Relaxed structures from a DFT study of Y on Hf's site next to a vacancy of O in HfO2 (Pca21)

They can include metastable forms and reference structures, such as a clean host or a free molecule. Learned potentials proposed many of the starting structures, and made any amorphous part.

A periodic cell (Hf47O95Y, charge +1), relaxed in HSE06:
143
Lattice="-5.245 -10.0681 5.0615 -5.245 5.0341 -10.1229 5.245 -5.0341 -10.1229" pbc="T T T"
Hf -0.17 -1.204 -17.67
O -1.42 -4.853 -16.45
O -1.407 0.19 -16.411
O -0.718 -2.185 -15.884
Hf -2.443 -6.215 -15.179
Hf 0.17 -3.871 -15.18
Hf -2.452 -1.179 -15.164
O -3.855 -5.233 -13.925
O -1.22 -4.831 -13.915
O -3.831 -0.181 -13.918
O -1.207 0.187 -13.899
O -1.896 -7.209 -13.389
O -4.542 -2.868 -13.386
O 0.717 -2.855 -13.381
O -1.922 -2.167 -13.351
O -4.473 -7.856 -13.224
Hf -0.168 -6.198 -12.66
Hf 2.458 -3.864 -12.685
Hf -2.784 -8.881 -12.61
Hf -5.415 -6.193 -12.625
Hf -2.79 -3.862 -12.645
Hf -0.174 -1.175 -12.643
Hf -2.79 1.179 -12.635
O -1.401 -9.88 -11.37
O -4.028 -5.22 -11.382
O 1.212 -5.193 -11.393
O -1.407 -4.837 -11.387
O 3.812 -4.849 -11.409
O -4.032 -0.191 -11.386
O -1.423 0.188 -11.371
O -4.033 -10.262 -11.341
O -5.967 -7.209 -10.853
O -0.706 -7.185 -10.855
O 2.034 -2.833 -10.881
O -5.949 -2.18 -10.862
O -3.303 -7.911 -10.769
O -3.325 -2.863 -10.844
O -0.675 -2.17 -10.834
O -3.314 2.152 -10.815
Hf 0.184 -8.852 -10.168
Hf -2.467 -11.245 -10.107
Hf -5.074 -8.886 -10.101
Hf -2.451 -6.202 -10.108
Hf 2.797 -6.21 -10.117
Hf -5.074 -3.856 -10.108
Hf 0.182 -3.864 -10.124
Hf -2.454 -1.179 -10.114
Hf -5.07 1.179 -10.112
O -1.218 -9.812 -8.867
O -3.836 -5.221 -8.854
O 1.395 -5.217 -8.859
O -6.46 -4.846 -8.855
O -1.194 -4.837 -8.86
O -3.838 -0.202 -8.857
O -6.46 0.176 -8.863
O -3.823 -10.26 -8.811
O 3.962 -4.95 -8.773
O -1.228 0.182 -8.842
O 0.799 -2.789 -8.381
O -1.86 -12.235 -8.288
O -4.524 -7.904 -8.27
O 0.709 -7.898 -8.336
O 3.333 -7.257 -8.314
O -7.151 -7.21 -8.314
O -1.928 -7.196 -8.293
O -4.532 -2.866 -8.31
O -7.16 -2.175 -8.335
O -1.898 -2.191 -8.313
O -4.544 2.152 -8.292
Hf -0.103 -11.136 -7.773
Hf -2.806 -8.888 -7.557
Hf 2.456 -8.886 -7.58
Hf -5.419 -6.192 -7.591
Hf -0.173 -6.224 -7.594
Hf -2.788 -3.867 -7.579
Hf 2.473 -3.889 -7.601
Hf -8.051 -3.849 -7.57
Hf -5.42 -1.181 -7.591
Hf -0.191 -1.178 -7.565
Hf -2.799 1.17 -7.588
O 1.158 -10.256 -6.353
O -4.089 -10.222 -6.287
O -1.397 -10.237 -6.304
O -9.196 -5.286 -6.343
O -4.019 -5.242 -6.324
O 1.22 -5.229 -6.332
O -1.396 -4.873 -6.326
O -6.637 -4.812 -6.317
O -4.037 -0.193 -6.326
O -1.414 0.187 -6.317
O -8.665 -2.745 -5.857
O 1.908 -7.908 -5.77
O -0.743 -7.298 -5.831
O -5.952 -7.18 -5.785
O -3.329 -2.873 -5.784
O 1.918 -2.841 -5.832
O -5.962 -2.177 -5.783
O -0.714 -2.191 -5.796
O -3.325 2.171 -5.769
O -3.305 -7.944 -5.736
Hf -7.705 -6.195 -5.053
Hf -2.454 -6.211 -5.056
Hf -5.075 -3.865 -5.054
Hf 0.186 -3.858 -5.059
Hf -2.455 -1.187 -5.053
Y 0.157 -13.974 -4.958
Hf -2.652 -11.177 -4.957
Hf -5.132 -8.85 -5.034
Hf 0.169 -8.913 -5.033
O -1.273 -9.871 -3.791
O -3.832 -5.219 -3.806
O -1.202 -4.853 -3.812
O -6.46 -4.845 -3.787
O -3.847 -0.2 -3.804
O -1.219 0.183 -3.8
O -3.892 -10.208 -3.737
O -9.066 -5.251 -3.732
O -1.76 -12.353 -3.486
O 0.724 -2.845 -3.266
O -1.901 -2.178 -3.261
O -4.543 -7.871 -3.235
O -7.15 -7.222 -3.243
O -1.914 -7.185 -3.24
O -4.533 -2.86 -3.248
Hf -2.8 -8.843 -2.488
Hf -5.423 -6.194 -2.516
Hf -0.156 -6.198 -2.531
Hf -2.784 -3.859 -2.545
Hf -0.157 -1.163 -2.513
O -1.422 -9.887 -1.258
O -4.016 -5.211 -1.281
O -1.39 -4.834 -1.277
O -4.042 -10.248 -1.25
O -3.335 -7.884 -0.7
O -5.944 -7.179 -0.683
O -3.324 -2.85 -0.742
O -0.694 -2.158 -0.71
Hf -2.467 -11.236 0.021
Hf -5.09 -8.893 0.011
Hf -2.418 -6.203 -0.017
O -3.835 -5.208 1.223
O -3.843 -10.225 1.265
O -4.57 -7.888 1.838

A periodic cell (Hf47O95Y, net moment 1 μB), relaxed in HSE06:
143
Lattice="-5.245 -10.0681 5.0615 -5.245 5.0341 -10.1229 5.245 -5.0341 -10.1229" pbc="T T T"
Hf -0.172 -1.181 -17.699
O -1.415 -4.848 -16.45
O -1.404 0.194 -16.423
O -0.709 -2.175 -15.89
Hf -2.444 -6.21 -15.178
Hf 0.172 -3.862 -15.179
Hf -2.449 -1.175 -15.172
O -3.84 -5.22 -13.92
O -1.211 -4.832 -13.912
O -3.834 -0.184 -13.917
O -1.213 0.191 -13.906
O -1.9 -7.207 -13.38
O -4.541 -2.864 -13.376
O 0.709 -2.858 -13.371
O -1.921 -2.166 -13.359
O -4.49 -7.855 -13.242
Hf -0.169 -6.204 -12.654
Hf 2.458 -3.86 -12.666
Hf -2.797 -8.889 -12.632
Hf -5.416 -6.194 -12.635
Hf -2.79 -3.86 -12.646
Hf -0.173 -1.172 -12.649
Hf -2.794 1.18 -12.637
O -4.032 -10.261 -11.36
O -1.402 -9.881 -11.384
O -4.029 -5.219 -11.381
O 1.2 -5.2 -11.388
O 3.79 -4.888 -11.421
O -1.412 -4.843 -11.386
O -4.032 -0.192 -11.386
O -1.415 0.187 -11.379
O -5.948 -2.177 -10.854
O -3.304 -7.916 -10.779
O -5.956 -7.198 -10.836
O -0.702 -7.195 -10.843
O -3.324 -2.863 -10.839
O 1.997 -2.852 -10.846
O -0.685 -2.171 -10.838
O -3.316 2.152 -10.816
Hf -2.461 -11.237 -10.117
Hf -5.076 -8.886 -10.11
Hf 0.175 -8.88 -10.144
Hf -2.452 -6.207 -10.112
Hf 2.789 -6.216 -10.113
Hf -5.075 -3.857 -10.111
Hf 0.174 -3.863 -10.119
Hf -2.451 -1.176 -10.116
Hf -5.072 1.177 -10.112
O -1.222 -9.845 -8.869
O -3.837 -5.222 -8.854
O 1.384 -5.232 -8.858
O -6.459 -4.849 -8.858
O -1.209 -4.839 -8.859
O -3.834 -0.197 -8.855
O -6.46 0.177 -8.86
O -1.215 0.183 -8.852
O -3.835 -10.258 -8.834
O 3.955 -4.921 -8.798
O -1.899 -12.224 -8.292
O -4.542 -7.9 -8.285
O 0.701 -7.905 -8.319
O 3.33 -7.25 -8.312
O -7.164 -7.203 -8.307
O -1.924 -7.194 -8.292
O -4.534 -2.865 -8.31
O 0.743 -2.84 -8.336
O -7.152 -2.179 -8.333
O -1.908 -2.181 -8.312
O -4.545 2.158 -8.295
Hf -0.147 -11.19 -7.674
Hf -2.8 -8.888 -7.579
Hf 2.45 -8.897 -7.583
Hf -5.42 -6.199 -7.586
Hf -0.171 -6.216 -7.591
Hf -8.048 -3.857 -7.581
Hf -2.79 -3.864 -7.584
Hf 2.461 -3.884 -7.599
Hf -5.416 -1.179 -7.588
Hf -0.178 -1.18 -7.58
Hf -2.795 1.176 -7.588
O -9.211 -5.279 -6.358
O 1.177 -10.254 -6.331
O -4.06 -10.239 -6.309
O -1.419 -10.001 -6.333
O -4.021 -5.232 -6.325
O 1.22 -5.228 -6.327
O -1.398 -4.854 -6.327
O -6.635 -4.82 -6.322
O -4.032 -0.187 -6.326
O -1.41 0.186 -6.326
O -8.576 -2.782 -5.85
O -3.317 -7.917 -5.758
O 1.915 -7.901 -5.774
O -5.955 -7.19 -5.781
O -0.718 -7.239 -5.796
O -3.323 -2.869 -5.782
O 1.92 -2.853 -5.803
O -5.934 -2.161 -5.773
O -0.705 -2.178 -5.789
O -3.323 2.169 -5.768
Hf -5.104 -8.867 -5.05
Hf -7.718 -6.186 -5.059
Hf -2.451 -6.208 -5.059
Hf -5.075 -3.86 -5.056
Hf 0.18 -3.856 -5.057
Hf -2.453 -1.18 -5.055
Y 0.114 -13.889 -5.029
Hf -2.539 -11.191 -5.025
Hf 0.171 -8.9 -5.047
O -3.85 -10.243 -3.777
O -1.24 -9.872 -3.799
O -9.074 -5.242 -3.752
O -3.835 -5.222 -3.801
O -1.207 -4.851 -3.805
O -6.461 -4.846 -3.795
O -3.84 -0.195 -3.798
O -1.218 0.19 -3.804
O -1.841 -12.303 -3.368
O 0.712 -2.857 -3.253
O -1.908 -2.181 -3.264
O -4.543 -7.89 -3.243
O -7.157 -7.214 -3.243
O -1.918 -7.194 -3.244
O -4.535 -2.863 -3.245
Hf -2.797 -8.868 -2.511
Hf -5.424 -6.202 -2.525
Hf -0.163 -6.202 -2.53
Hf -2.788 -3.86 -2.536
Hf -0.162 -1.165 -2.516
O -4.036 -10.252 -1.269
O -1.418 -9.879 -1.263
O -4.025 -5.222 -1.272
O -1.4 -4.843 -1.271
O -3.332 -7.892 -0.713
O -5.95 -7.193 -0.702
O -3.329 -2.863 -0.731
O -0.699 -2.172 -0.712
Hf -2.46 -11.239 0.013
Hf -5.083 -8.895 0.003
Hf -2.435 -6.209 -0.005
O -3.846 -10.241 1.248
O -3.84 -5.227 1.251
O -4.563 -7.9 1.827

A periodic cell (Hf47O95Y, charge -1), relaxed in HSE06:
143
Lattice="-5.245 -10.0681 5.0615 -5.245 5.0341 -10.1229 5.245 -5.0341 -10.1229" pbc="T T T"
Hf -0.159 -1.179 -17.732
O -1.392 0.189 -16.5
O -1.406 -4.844 -16.45
O -0.712 -2.17 -15.868
Hf -2.451 -6.215 -15.183
Hf 0.17 -3.858 -15.18
Hf -2.442 -1.171 -15.194
O -3.846 -5.231 -13.92
O -1.216 -4.834 -13.91
O -3.837 -0.19 -13.918
O -1.219 0.196 -13.938
O -1.911 -7.208 -13.371
O -4.546 -2.876 -13.361
O 0.696 -2.868 -13.368
O -1.931 -2.16 -13.36
O -4.51 -7.892 -13.185
Hf -2.794 -3.862 -12.651
Hf -0.172 -1.171 -12.661
Hf -2.792 -8.9 -12.627
Hf -5.418 -6.204 -12.63
Hf -0.175 -6.207 -12.647
Hf 2.445 -3.865 -12.64
Hf -2.794 1.175 -12.645
O -4.022 -10.263 -11.36
O -1.393 -9.886 -11.384
O -4.028 -5.227 -11.378
O 1.183 -5.217 -11.382
O 3.768 -4.907 -11.376
O -1.417 -4.844 -11.382
O -4.024 -0.203 -11.39
O -1.401 0.188 -11.397
O -3.287 -7.923 -10.76
O -5.955 -7.192 -10.817
O -0.697 -7.204 -10.834
O -3.325 -2.87 -10.833
O 1.91 -2.856 -10.848
O -5.946 -2.18 -10.842
O -0.704 -2.169 -10.846
O -3.31 2.138 -10.814
Hf -2.459 -11.244 -10.121
Hf -5.067 -8.889 -10.131
Hf 0.176 -8.902 -10.125
Hf -2.442 -6.207 -10.106
Hf 2.797 -6.226 -10.086
Hf -5.074 -3.862 -10.109
Hf 0.174 -3.852 -10.121
Hf -2.448 -1.177 -10.125
Hf -5.066 1.162 -10.116
O -1.227 -9.869 -8.863
O -3.828 -5.22 -8.85
O 1.436 -5.207 -8.855
O -6.455 -4.851 -8.851
O -1.197 -4.847 -8.851
O -3.835 -0.212 -8.856
O -6.46 0.186 -8.856
O -1.216 0.185 -8.862
O -3.849 -10.262 -8.847
O -1.931 -12.244 -8.329
O -4.556 -7.895 -8.301
O 0.709 -7.885 -8.316
O -7.172 -7.196 -8.287
O -1.916 -7.185 -8.281
O 3.333 -7.201 -8.28
O -4.537 -2.869 -8.302
O 0.709 -2.852 -8.31
O -7.149 -2.178 -8.317
O -1.912 -2.175 -8.314
O -4.545 2.136 -8.305
Hf -0.186 -11.234 -7.594
Hf -2.805 -8.881 -7.6
Hf 2.451 -8.899 -7.584
Hf -5.417 -6.203 -7.577
Hf -0.163 -6.208 -7.576
Hf -8.054 -3.856 -7.561
Hf -2.787 -3.857 -7.583
Hf 2.448 -3.863 -7.59
Hf -5.413 -1.177 -7.585
Hf -0.168 -1.17 -7.59
Hf -2.796 1.171 -7.589
O -9.214 -5.295 -6.352
O -4.031 -10.249 -6.328
O 1.21 -10.232 -6.336
O -1.415 -9.796 -6.333
O -4.022 -5.22 -6.323
O 1.219 -5.218 -6.321
O -6.629 -4.827 -6.318
O -1.402 -4.836 -6.322
O -4.025 -0.192 -6.324
O -1.406 0.186 -6.322
O -0.756 -12.125 -5.852
O -3.336 -7.885 -5.778
O 1.911 -7.89 -5.775
O -5.953 -7.198 -5.773
O -0.692 -7.181 -5.759
O -3.318 -2.864 -5.776
O 1.929 -2.862 -5.758
O -8.53 -2.824 -5.816
O -5.919 -2.152 -5.764
O -0.698 -2.169 -5.78
O -3.329 2.165 -5.779
Hf -2.444 -11.221 -5.088
Hf -5.076 -8.887 -5.058
Hf 0.163 -8.894 -5.06
Hf -7.714 -6.195 -5.06
Hf -2.45 -6.204 -5.057
Hf -5.074 -3.857 -5.052
Y 0.08 -13.921 -4.985
Hf 0.175 -3.854 -5.049
Hf -2.446 -1.176 -5.049
O -3.84 -10.258 -3.79
O -1.229 -9.885 -3.794
O -3.834 -5.221 -3.795
O -6.459 -4.85 -3.795
O -1.211 -4.848 -3.793
O -3.837 -0.193 -3.791
O -1.214 0.19 -3.781
O -9.066 -5.267 -3.735
O -1.859 -12.313 -3.327
O -4.538 -7.899 -3.251
O -1.913 -2.185 -3.257
O -7.156 -7.219 -3.241
O -1.919 -7.207 -3.248
O -4.538 -2.866 -3.235
O 0.704 -2.863 -3.236
Hf -2.797 -8.895 -2.527
Hf -5.422 -6.213 -2.529
Hf -0.169 -6.214 -2.529
Hf -2.789 -3.863 -2.521
Hf -0.167 -1.172 -2.5
O -4.03 -10.258 -1.266
O -1.415 -9.881 -1.26
O -4.029 -5.239 -1.268
O -1.404 -4.863 -1.266
O -3.328 -7.9 -0.72
O -5.953 -7.207 -0.719
O -3.318 -2.894 -0.708
O -0.7 -2.199 -0.715
Hf -2.458 -11.235 0.026
Hf -5.076 -8.893 0.009
Hf -2.45 -6.216 0.008
O -3.847 -10.243 1.257
O -3.831 -5.211 1.258
O -4.541 -7.884 1.803

A periodic cell (Hf47O95Y, charge +1), relaxed in DD-r2SCAN (21.2% exact exchange):
143
Lattice="-5.2256 -10.0338 5.043 -5.2256 5.0169 -10.086 5.2256 -5.0169 -10.086" pbc="T T T"
Hf -0.17 -1.197 -17.609
O -1.407 -4.831 -16.391
O -1.395 0.193 -16.353
O -0.71 -2.171 -15.815
Hf -2.434 -6.19 -15.124
Hf 0.168 -3.861 -15.126
Hf -2.445 -1.176 -15.11
O -3.851 -5.225 -13.875
O -1.224 -4.81 -13.865
O -3.826 -0.188 -13.868
O -1.212 0.19 -13.85
O -1.897 -7.178 -13.327
O -4.535 -2.869 -13.326
O 0.705 -2.854 -13.32
O -1.924 -2.153 -13.291
O -4.465 -7.839 -13.158
Hf -2.774 -8.856 -12.565
Hf -5.396 -6.171 -12.576
Hf -0.169 -6.177 -12.613
Hf -2.781 -3.852 -12.6
Hf 2.446 -3.855 -12.64
Hf -0.175 -1.17 -12.598
Hf -2.78 1.171 -12.589
O 1.212 -5.183 -11.352
O 3.797 -4.835 -11.371
O -4.011 -10.235 -11.302
O -1.389 -9.842 -11.328
O -4.007 -5.209 -11.34
O -1.397 -4.816 -11.346
O -4.01 -0.197 -11.346
O -1.412 0.191 -11.331
O -5.941 -7.178 -10.799
O -0.697 -7.154 -10.802
O -3.308 -2.862 -10.793
O 2.03 -2.833 -10.831
O -5.922 -2.168 -10.81
O -0.668 -2.156 -10.784
O -3.297 2.137 -10.764
O -3.285 -7.893 -10.717
Hf -2.46 -11.205 -10.07
Hf -5.057 -8.859 -10.065
Hf 0.181 -8.827 -10.131
Hf -2.444 -6.18 -10.072
Hf 2.782 -6.19 -10.081
Hf 0.179 -3.854 -10.089
Hf -5.057 -3.846 -10.07
Hf -2.447 -1.174 -10.078
Hf -5.053 1.171 -10.076
O -3.817 -10.231 -8.781
O -1.223 -9.775 -8.833
O -3.83 -5.211 -8.822
O 1.38 -5.206 -8.827
O -6.445 -4.825 -8.822
O -1.199 -4.816 -8.828
O -3.832 -0.209 -8.826
O -6.444 0.18 -8.832
O -1.232 0.185 -8.811
O 3.939 -4.931 -8.744
O 0.699 -7.881 -8.294
O -7.132 -7.179 -8.271
O -1.929 -7.166 -8.25
O 3.313 -7.226 -8.27
O -4.522 -2.865 -8.268
O 0.791 -2.787 -8.341
O -7.141 -2.161 -8.293
O -1.899 -2.178 -8.271
O -4.535 2.137 -8.25
O -1.862 -12.189 -8.248
O -4.515 -7.886 -8.228
Hf -0.106 -11.102 -7.744
Hf 2.447 -8.861 -7.554
Hf -5.4 -6.171 -7.562
Hf -0.173 -6.203 -7.567
Hf -2.778 -3.858 -7.552
Hf 2.463 -3.88 -7.574
Hf -5.399 -1.177 -7.564
Hf -2.789 1.163 -7.561
Hf -2.796 -8.861 -7.529
Hf -8.021 -3.84 -7.543
Hf -0.191 -1.173 -7.538
O -4.069 -10.194 -6.267
O -1.385 -10.196 -6.277
O 1.161 -10.233 -6.331
O -9.16 -5.272 -6.321
O -3.998 -5.231 -6.301
O 1.222 -5.219 -6.31
O -1.384 -4.852 -6.303
O -6.607 -4.793 -6.294
O -4.014 -0.2 -6.304
O -1.402 0.191 -6.295
O -0.736 -7.267 -5.798
O -5.925 -7.149 -5.751
O 1.915 -2.84 -5.801
O -8.618 -2.747 -5.821
O -0.706 -2.177 -5.764
O -3.287 -7.927 -5.702
O 1.905 -7.893 -5.737
O -3.311 -2.873 -5.75
O -5.931 -2.162 -5.748
O -3.307 2.154 -5.736
Hf 0.165 -8.889 -5.016
Hf -5.114 -8.823 -5.016
Hf -7.681 -6.172 -5.033
Hf -2.447 -6.19 -5.038
Hf -5.058 -3.855 -5.035
Hf 0.183 -3.848 -5.041
Hf -2.448 -1.182 -5.036
Y 0.145 -13.916 -4.944
Hf -2.644 -11.139 -4.941
O -1.278 -9.833 -3.776
O -3.827 -5.209 -3.793
O -6.445 -4.824 -3.774
O -1.205 -4.834 -3.799
O -3.842 -0.207 -3.791
O -1.223 0.186 -3.789
O -3.886 -10.18 -3.725
O -9.042 -5.238 -3.721
O -1.755 -12.309 -3.468
O -4.535 -7.854 -3.21
O -7.131 -7.19 -3.217
O -1.916 -7.155 -3.215
O -4.525 -2.86 -3.223
O 0.714 -2.845 -3.243
O -1.901 -2.166 -3.239
Hf -2.791 -8.816 -2.478
Hf -5.403 -6.172 -2.507
Hf -0.155 -6.178 -2.522
Hf -2.773 -3.85 -2.536
Hf -0.158 -1.159 -2.503
O -1.411 -9.85 -1.252
O -3.994 -5.202 -1.277
O -1.378 -4.814 -1.274
O -4.021 -10.221 -1.246
O -3.317 -7.868 -0.683
O -5.915 -7.147 -0.665
O -3.307 -2.851 -0.728
O -0.688 -2.147 -0.696
Hf -2.461 -11.197 0.023
Hf -5.073 -8.867 0.01
Hf -2.411 -6.181 -0.018
O -3.828 -5.196 1.216
O -3.838 -10.197 1.26
O -4.562 -7.872 1.849

A periodic cell (Hf47O95Y, net moment 1 μB), relaxed in DD-r2SCAN (21.2% exact exchange):
143
Lattice="-5.2256 -10.0338 5.043 -5.2256 5.0169 -10.086 5.2256 -5.0169 -10.086" pbc="T T T"
Hf -0.171 -1.175 -17.638
O -1.402 -4.826 -16.391
O -1.392 0.198 -16.366
O -0.701 -2.16 -15.821
Hf -2.435 -6.186 -15.122
Hf 0.169 -3.851 -15.126
Hf -2.442 -1.17 -15.118
O -3.835 -5.209 -13.869
O -1.215 -4.81 -13.862
O -3.828 -0.19 -13.868
O -1.217 0.196 -13.857
O -1.901 -7.176 -13.319
O -4.532 -2.863 -13.315
O 0.697 -2.857 -13.311
O -1.922 -2.151 -13.299
O -4.483 -7.837 -13.176
Hf -2.787 -8.863 -12.587
Hf -5.396 -6.171 -12.586
Hf -0.17 -6.182 -12.607
Hf 2.446 -3.852 -12.623
Hf -2.78 -3.849 -12.6
Hf -0.174 -1.167 -12.604
Hf -2.784 1.173 -12.592
O 3.776 -4.871 -11.384
O -4.011 -10.233 -11.32
O -1.39 -9.842 -11.343
O -4.008 -5.208 -11.339
O 1.2 -5.189 -11.348
O -1.401 -4.822 -11.345
O -4.01 -0.197 -11.345
O -1.403 0.192 -11.339
O -5.93 -7.166 -10.783
O -0.695 -7.164 -10.79
O -3.307 -2.861 -10.787
O 1.993 -2.851 -10.796
O -5.921 -2.163 -10.803
O -0.678 -2.156 -10.787
O -3.299 2.138 -10.765
O -3.286 -7.897 -10.728
Hf -2.454 -11.198 -10.08
Hf -5.058 -8.859 -10.074
Hf 0.172 -8.854 -10.107
Hf -2.445 -6.185 -10.075
Hf 2.776 -6.195 -10.078
Hf 0.171 -3.852 -10.083
Hf -5.058 -3.846 -10.074
Hf -2.444 -1.17 -10.08
Hf -5.055 1.17 -10.075
O -3.83 -10.229 -8.804
O -1.227 -9.808 -8.836
O -3.832 -5.211 -8.822
O 1.37 -5.221 -8.827
O 3.932 -4.901 -8.769
O -6.444 -4.827 -8.826
O -1.213 -4.817 -8.828
O -3.828 -0.203 -8.824
O -6.444 0.182 -8.829
O -1.218 0.188 -8.821
O -1.901 -12.178 -8.25
O 0.691 -7.886 -8.277
O -7.145 -7.172 -8.264
O 3.311 -7.219 -8.269
O -4.524 -2.864 -8.267
O 0.734 -2.838 -8.295
O -7.132 -2.165 -8.291
O -1.908 -2.166 -8.27
O -4.535 2.143 -8.253
O -4.532 -7.881 -8.243
O -1.925 -7.163 -8.25
Hf -0.149 -11.154 -7.643
Hf -2.791 -8.861 -7.552
Hf 2.441 -8.87 -7.557
Hf -5.401 -6.177 -7.558
Hf -0.171 -6.193 -7.564
Hf -2.78 -3.854 -7.557
Hf 2.451 -3.873 -7.572
Hf -8.018 -3.847 -7.553
Hf -5.396 -1.174 -7.561
Hf -0.177 -1.174 -7.554
Hf -2.785 1.169 -7.561
O -4.039 -10.21 -6.289
O 1.18 -10.227 -6.308
O -1.406 -9.958 -6.308
O -9.174 -5.266 -6.337
O -3.999 -5.22 -6.303
O 1.222 -5.216 -6.305
O -6.604 -4.799 -6.3
O -1.386 -4.833 -6.305
O -4.009 -0.193 -6.304
O -1.397 0.191 -6.304
O -0.71 -7.207 -5.762
O 1.918 -2.851 -5.771
O -8.532 -2.782 -5.815
O -0.697 -2.164 -5.757
O -3.3 -7.898 -5.725
O 1.913 -7.883 -5.74
O -5.928 -7.159 -5.747
O -3.305 -2.868 -5.749
O -5.905 -2.145 -5.739
O -3.305 2.153 -5.735
Y 0.105 -13.832 -5.015
Hf -2.53 -11.153 -5.009
Hf 0.168 -8.872 -5.029
Hf -5.086 -8.84 -5.033
Hf -7.692 -6.163 -5.04
Hf -2.444 -6.186 -5.041
Hf -5.058 -3.849 -5.038
Hf 0.177 -3.846 -5.039
Hf -2.445 -1.175 -5.039
O -3.843 -10.215 -3.766
O -1.243 -9.834 -3.785
O -3.83 -5.211 -3.788
O -6.445 -4.824 -3.782
O -1.212 -4.83 -3.792
O -3.835 -0.202 -3.786
O -1.223 0.194 -3.792
O -9.05 -5.228 -3.741
O -1.838 -12.257 -3.348
O -4.534 -7.873 -3.219
O -7.137 -7.182 -3.218
O -1.918 -7.164 -3.22
O -4.526 -2.863 -3.221
O 0.702 -2.856 -3.23
O -1.908 -2.168 -3.242
Hf -2.787 -8.841 -2.502
Hf -5.404 -6.18 -2.516
Hf -0.163 -6.18 -2.521
Hf -2.778 -3.85 -2.528
Hf -0.163 -1.16 -2.507
O -4.014 -10.224 -1.266
O -1.407 -9.841 -1.258
O -4.003 -5.212 -1.268
O -1.389 -4.822 -1.268
O -3.314 -7.874 -0.697
O -5.922 -7.161 -0.686
O -3.312 -2.863 -0.717
O -0.693 -2.16 -0.698
Hf -2.454 -11.2 0.013
Hf -5.066 -8.868 0.002
Hf -2.428 -6.186 -0.006
O -3.841 -10.213 1.243
O -3.834 -5.215 1.245
O -4.554 -7.882 1.835
